Simulation summary

O_i defect in amorphous In-Ga oxide, cation ratio In:Ga = 1:1, at a site where it rests at charge 0 as a peroxide ion, with O bonded to Ga at 1.89 Å, In at 2.21 Å, and O bonded to In at 2.15 Å, Ga at 2.27 Å, In at 2.37 Å by hybrid DFT (HSE06) (remark: a learned potential made the glass; not checked against measurements, and a related check on crystals missed; a single hole may be bound too weakly; one site in one model) → effective two-electron correlation energy (U_eff) -0.11 eV
near-interface O_i at the GaN(0001)/Al₂O₃ interface, 2.2 Å into the GaN from interface 1, the Ga face, (0001), of GaN against Al2O3, bonded to 4 Ga at charge +2, bonded to 3 Ga at charge -2 by hybrid DFT (HSE06) (remark: one site in one model; includes a wider rearrangement of the stack; the defect moves or rebonds away from this site; its depth differs with its charge; this method missed its lab check) → effective electron correlation energy, U_eff, of the defect in charge state +1 0.91 eV, effective electron correlation energy, U_eff, of the defect in charge state 0 1.51 eV